Within HSE06 on r2SCAN geometries, LiF [Fm-3m] (in shear on (110) along [1-10], other stresses relaxed) (remark: past the first instability in r2SCAN; on a coarse k-mesh that may miss the band edges) is found to have a band gap (at r2SCAN's highest stress) of 10.51 eV. Brittle cleavage parallel to the (100) crystallographic plane of barium zirconate [Pm-3m] (cubic perovskite, cut between planes 2.10 Å apart, Zr–O-terminated on one side and Ba–O-terminated on the other) was studied in r2SCAN (remark: on a k-mesh that may miss the band edges), where its theoretical band gap (at a rigid opening of 1.4 Å) equals 3.13 eV, its theoretical band gap (at a rigid opening of 1.9 Å) equals 3.07 eV, its theoretical band gap (at a rigid opening of 2.6 Å) equals 2.94 eV and its theoretical band gap (at a rigid opening of 3.6 Å) equals 2.83 eV. An ordered substitutional alloy with Ge occupying 1/8 of the Ga sites in gallium nitride [P63mc] (wurtzite-type, uncharged Ga7GeN8 cell in space group P3m1, [0001] tensile loading with all other stresses relaxed to zero) was studied in r2SCAN (remark: run without spin, though a magnetic state lies lower at the highest stress; on a k-mesh that may miss the band edges), where its theoretical band gap (from the highest filled to the lowest empty level, so zero if the guest adds carriers, at 11.2% tensile strain) equals 0.00 eV, its theoretical band gap (from the highest filled to the lowest empty level, so zero if the guest adds carriers, at 11.9% tensile strain) equals 0.00 eV, its theoretical band gap (from the highest filled to the lowest empty level, so zero if the guest adds carriers, at 12.5% tensile strain) equals 0.00 eV, its theoretical band gap (from the highest filled to the lowest empty level, so zero if the guest adds carriers, at 13.1% tensile strain) equals 0.00 eV, its theoretical band gap (from the highest filled to the lowest empty level, so zero if the guest adds carriers, at 13.8% tensile strain) equals 0.00 eV and its theoretical band gap (from the highest filled to the lowest empty level, so zero if the guest adds carriers, at 14.4% tensile strain) equals 0.00 eV. Within HSE06 on r2SCAN geometries, zirconia [P21/c] (monoclinic baddeleyite phase, a < b < c, β = 99°, [010] tension, all other stress components relaxed) (remark: on a coarse k-mesh that may miss the band edges) is found to have a band gap (at r2SCAN's highest stress) of 4.88 eV. Within r2SCAN+rVV10, brittle cleavage parallel to the (0001) crystallographic plane of molybdenum ditelluride [P63/mmc] (2H, Te/Te termination, interplanar spacing 3.52 Å at the cut) (remark: on a k-mesh that may miss the band edges) is found to have a theoretical band gap (at a rigid opening of 0.15 Å) of 0.96 eV, a theoretical band gap (at a rigid opening of 0.3 Å) of 0.97 eV, a theoretical band gap (at a rigid opening of 0.45 Å) of 0.98 eV, a theoretical band gap (at a rigid opening of 0.6 Å) of 0.99 eV, a theoretical band gap (at a rigid opening of 0.74 Å) of 0.99 eV and a theoretical band gap (at a rigid opening of 0.8 Å) of 1.00 eV. Within r2SCAN, cleavage through a sheet of Ge on Si sites in the (111) plane of Si [Fd-3m] (7.8 Ge per nm² or 1 per primitive cell of the plane, neutral cell, cut between atomic planes 2.36 Å apart) (remark: on a k-mesh that may miss the band edges) is found to have a theoretical band gap (at a rigid opening of 0.25 Å) of 0.73 eV, a theoretical band gap (at a rigid opening of 0.45 Å) of 0.70 eV, a theoretical band gap (at a rigid opening of 0.6 Å) of 0.67 eV, a theoretical band gap (at a rigid opening of 0.65 Å) of 0.65 eV, a theoretical band gap (at a rigid opening of 0.9 Å) of 0.51 eV and a theoretical band gap (at a rigid opening of 1.4 Å) of 0.20 eV. Within r2SCAN, brittle cleavage parallel to the (100) crystallographic plane of calcium fluoride [Fm-3m] (fluorite-type structure, symmetric cut through a split atomic plane, F-terminated on both sides) (remark: this cut was chosen for its relaxed work, and a flat one may break fewer bonds; on a k-mesh that may miss the band edges) is found to have a theoretical band gap (rigidly separated, far apart) of 5.75 eV. Within r2SCAN, brittle cleavage parallel to the (01-12) crystallographic plane of silicon carbide [P63mc] (4H polytype, a corrugated cut whose sides interlock by 0.10 Å, with C outermost on one side and Si on the other) (remark: may depend on the slab's thickness; on a k-mesh that may miss the band edges) is found to have a theoretical band gap (rigidly separated, far apart) of 0.11 eV. Within HSE06 on r2SCAN geometries, an ordered substitutional alloy with C occupying 1/8 of the In sites in indium phosphide [F-43m] (In7CP8 (R3m), uncharged cell, stretched in the [111] direction with all other strains free to relax) (remark: the cell distorts with no load, and only one orientation of that was followed; on a coarse k-mesh that may miss the band edges) is found to have a band gap (from the highest filled to the lowest empty level, so zero if the guest adds carriers, at r2SCAN's highest stress) of 0.00 eV. Within r2SCAN, brittle cleavage parallel to the (100) crystallographic plane of beryllium selenide [F-43m] (complementary Se- and Be-terminated surfaces, initial interplanar distance 1.29 Å at the cleavage plane) (remark: on a k-mesh that may miss the band edges) is found to have a theoretical band gap (at a rigid opening of 0.15 Å) of 3.01 eV, a theoretical band gap (at a rigid opening of 0.3 Å) of 2.72 eV, a theoretical band gap (at a rigid opening of 0.45 Å) of 2.26 eV, a theoretical band gap (at a rigid opening of 0.6 Å) of 1.64 eV, a theoretical band gap (at a rigid opening of 0.8 Å) of 0.80 eV and a theoretical band gap (at a rigid opening of 0.9 Å) of 0.41 eV. Within HSE06 on r2SCAN geometries, sodium chloride [Fm-3m] (tensile loading in the [110] direction, uniaxial stress state) (remark: past the first instability in r2SCAN; on a coarse k-mesh that may miss the band edges) is found to have a band gap (at r2SCAN's highest stress) of 5.21 eV.